Simulation summary

Compound, Symmetry, Method, Refractive index at 589 nm (along a), Refractive index at 589 nm (along b), Refractive index at 589 nm (along c)
AsCaMn₂N, Cmcm, r2SCAN shifted to the HSE06 gap, 4.17, 4.21, 4.09